With r2SCAN+rVV10, we obtain for the reaction Zr(acac)4* → Zr vacancy + Zr(acac)4(g) at a top Zr atom (originally bonded to 6 F; already out on the surface, 6.4 Å from its lattice site) on fluorinated monoclinic ZrO2(-111), with 18.0 F per nm² (in a rebuilt form of the surface, 1.33 nm² cell) (remark: not checked against measurements; a state may be metastable; crowded by its periodic images; the surface has many rebuilt forms, and lower ones may exist; the surface is metastable, as it has a lower form) an energy to desorb the etch product of 3.61 eV.
With HISS, we obtain for H interstitial near the Si2N2O–Si(001) interface (0.5 Å inside the Si at interface 1, bonds to 1 Si in the +1 charge state and to 1 Si in the -1 charge state, Fermi level at Si VBM, against molecular H2) (remark: one site in one model; not converged with the cell's size; not checked against measurements) a formation energy, charge state -1 of 1.59 eV.
Calculations on a Si vacancy near the interface of SiO2 on 4H-SiC(11-20) (2.3 Å into the 4H-SiC from interface 1, at a site bonded to 4 C) with HSE06 (remark: one site in one model; the defect moves or rebonds away from this site; a broken-symmetry spin state; this method missed its lab check) yield a 0/-1 trap level above the valence band edge of 4H-SiC of 2.46 eV, a (0/-1) level below EC of 4H-SiC of 0.68 eV, an ε(0/-1) − E_VBM, a-SiO2 of 4.85 eV and a (0/-1) charge transition level below the CBM of amorphous SiO2 of 2.62 eV.
Calculations on a Ga atom (bonded to 4 O at 1.81 to 1.94 Å) in a-GaZnO (Ga:Zn = 2:1) (defect-free, melt-quenched sample 6) with r2SCAN (remark: such values missed their lab check; a learned potential made the glass) yield a ⁷¹Ga NMR quadrupolar coupling parameter C_Q of 21.6 MHz and a ηQ of 0.68.
With r2SCAN, we obtain for a freestanding 0.76 nm thick membrane with (10-10) surface orientation, made of hexagonal titanium (Ti) in P6_3/mmc (6-atomic-layer slab, Ti-terminated on both sides with an unrelaxed first interlayer spacing of 0.85 Å) (remark: a lower magnetic state may have been missed; the relaxation wasn't fully converged; magnetic here, unlike the bulk, perhaps spuriously; functionals differ widely on its moments) a density of states at the Fermi level of 0.980 states/(eV atom).
Calculations on Ru(Me-amd)2(CO)2 adsorbed on Ru(0001) precovered with 7.5 O per nm² (1.59 nm² cell, Me-amd: N,N'-dimethylacetamidinate) with rev-vdW-DF2 yield a net QTAIM charge on the adsorbate of -0.40 e, an adsorption-induced work function change of -1.36 eV and a highest adsorbate normal-mode frequency (harmonic approximation) of 3105 cm⁻¹.
Calculations on a Si vacancy containing 2 H atoms close to the interface between Si3N4 and the underlying Si(001) (depth in Si = 1.2 Å, relative to interface 1) with HSE06 (remark: one site in one model; includes a wider rearrangement of the stack; the carrier is trapped on other atoms nearby; not checked against measurements) yield a binding energy (positive if bound) relative to 2 separate atoms of interstitial H 8.5 Å into the Si (Fermi level at mid-gap of Si) of 4.58 eV and a binding energy (positive if bound) relative to 2 separate atoms of interstitial H 8.5 Å into the Si (Fermi level at the CBM of Si) of 3.96 eV.
Calculations on N_O-H complex near the a-SiO2/a-InGaZnO4 interface (depth in a-InGaZnO4 = 6.3 Å, relative to interface 2) with HISS (remark: one site in one model; a metastable level in HSE06; the glass itself may hold the carrier; the passivant doesn't stay bonded at the defect; includes a wider rearrangement of the stack; an unsure charge correction; the same calculation in HSE06 missed its lab check) yield an ε(+5/+4) − E_VBM, a-InGaZnO4 of 2.57 eV.
Calculations on an ordered monolayer of the phosphonic acid C12H24F3O3P (R-PO(OH)2 → RPO3H* + H*, R = 12,12,12-trifluorododecyl, H* on a surface anion) on bare rutile TiO2(110) (2.61 molecules per nm², 1 per cell) with rev-vdW-DF2 (remark: this kind of calculation missed its lab check; sensitive to the slab's thickness; such changes were mostly too negative) yield a work function change upon coating (vacuum level shift, no band bending) of -0.89 eV.
With r2SCAN, we obtain for an extra Ni atom in amorphous SrTiO3 (Fermi level at mid-gap) (remark: not checked against measurements; a learned potential made the glass) an energetically favored charge state of 2 e.
With r2SCAN ΔSCF on r2SCAN+rVV10 geometries, we obtain for a Cl atom (in AlClHO; bonded to Al; accepting an H bond from O) of the adsorbed product of the step O-AlCl2* + H2O → O-AlCl(OH)* + HCl (earlier: AlCl3 monomer binds at O-H and loses Cl as HCl) on hydroxylated hexagonal La2O3(0001), with 10.0 OH per nm² (coverage 0.83 per nm²) (remark: its lab check passed, but had no case like this; one of several forms of this termination; the surface is metastable, as it has a lower form; the product may have lower forms; a little less sure, as it converged slowly) a Cl 2p3/2 core ionization energy (relative to the vacuum level of the surface with no adsorbate, calibrated using one experimental peak) of 203.00 eV.
With harmonic transition-state theory on optB88-vdW//rev-vdW-DF2, we obtain for the reaction Ir(EtCp)(cod)* + H* → Ir(cod)* + EtCpH* on Ir(100) (EtCpH: 1-ethylcyclopentadiene, cod: 1,5-cyclooctadiene) (remark: the same calculation in rev-vdW-DF2 missed its lab check on barriers; the path may rise further; only an estimate, as no saddle converged) a log10 of the forward rate constant in s⁻¹ at 200 °C, per site at unit coverages of 8.0, a log10 of the forward rate constant in s⁻¹ at 300 °C, per site at unit coverages of 8.8, a log10 of the forward rate constant in s⁻¹ at 400 °C, per site at unit coverages of 9.3 and a log10 kb (s⁻¹ per site, unit coverages) at 300 °C of -18.3.